DFT results

hematite (Fe2O3), biaxial ε_∥ = +4.5%, (0001) plane by DFT (r2SCAN) (remark: doubtful) => strain energy per atom 46.12 meV per atom